Computed values

r²SCAN run on NbCd2HoO6 [P21, no. 4] finished: volume = 12.7 Å³/atom
r²SCAN run on TaAgAl [P2/m] finished: volume = 16.8 Å³/atom
r²SCAN run on Pb2Zr7Sc4B20 [P-6m2, no. 187] finished: volume = 11.6 Å³/atom
r²SCAN run on NbZnAl2 [I4/mmm] finished: volume = 15.8 Å³/atom
r²SCAN run on Pt17Ge9 [Cm, no. 8] finished: volume = 15.9 Å³/atom
r2SCAN+rVV10 run on Se7S2 [C2, no. 5] finished: volume = 26.3 Å³/atom
r²SCAN run on RhBO3 [Pnma, no. 62] finished: volume = 9.3 Å³/atom
r2SCAN+rVV10 run on Mg3CaTe4 [P-3m1, no. 164] finished: volume = 34.1 Å³/atom